Calculations on monoclinic ordered Si₀.₅Ge₀.₅ (C2/c, No. 15) with GW (G₀W₀@PBEsol) yield a calculated band gap of 0.91 eV. Experimentally, Si0.5Ge0.5 (alloy, amorphous) has an optical gap of 1.43 eV (film, hydrogenated a-Si,Ge:H, about 50 at.% Ge, magnetron sputtered, Tauc plot). With GGA-PBE, we obtain for rhombohedral ordered LiGa₀.₅Al₀.₅Ge (R3m, No. 160) (+5.4% shear strain between [11-20] and [0001]) a calculated band gap of 0.00 eV. With DFT-LDA, we obtain for cubic CoNiSi (F4̄3m, No. 216) a calculated band gap of 0.00 eV. With r²SCAN, we obtain for hexagonal Fe₂O₉Se₃ (P6₃/m, No. 176) (+3% uniaxial strain along [0001]) (remark: not the ground state) a calculated band gap of 1.25 eV. Calculations on A15 GaV₃ (Pm3̄n, No. 223) (at 16 GPa) with rSCAN yield a calculated band gap of 0.00 eV. When GaV3 (β, Cr3Si type, Pm-3n) at ambient pressure is measured, the band gap is 0 eV (a metal, no gap). With GGA-PBE, we obtain for monoclinic Al₂BInN₄ (Pm, No. 6) a calculated band gap of 2.19 eV. With GGA-PBE, we obtain for tetragonal HfO₅W (I4mm, No. 107) a calculated band gap of 1.60 eV. With HSE06@PBE, we obtain for PbCdF4 (P4/mmm) (-1.5% uniaxial strain along [110]) a calculated band gap of 4.40 eV. Calculations on KLaSn2O6 (P4/mmm) with GGA-PBE yield a calculated band gap of 1.55 eV. Calculations on pseudobrookite MgO₅Ti₂ (+2% biaxial strain in the (100) plane) with optB88-vdW yield a calculated band gap of 2.84 eV. When unstrained MgO5Ti2 (pseudobrookite, Cmcm) is measured, the band gap is 3.4 eV. With HSE, we obtain for rhombohedral O₃SrZr (R3m, No. 160) a calculated band gap of 5.00 eV. Calculations on In3AlN4 (C2/m) with HSE06@PBE yield a calculated band gap of 1.30 eV. Calculations on PbCdSeTe (R3m) with GGA-PBE (remark: doubtful: the gap is so narrow that the bands may be crossed or inverted) yield a calculated band gap of 0.11 eV. With HSE06@PBE, we obtain for monoclinic CGe₂O₆ (C2, No. 5) (-1.6% biaxial strain in the (001) plane) a calculated band gap of 5.70 eV. With HSE06@PBE, we obtain for trigonal Cl₃K₂Na (P3̄m1, No. 164) (-1.2% biaxial strain in the (0001) plane) a calculated band gap of 6.31 eV. With DFT-LDA, we obtain for cubic BO₃Y (Pm3̄m, No. 221) a calculated band gap of 3.10 eV.